[DFT-LDA] orthorhombic IrRhO4 (Cmmm) (remark: doubtful: it includes the strain energy of another functional's geometry): energy of mixing from RhO2 and IrO2 in the P42/mnm structure = -23.59 meV/atom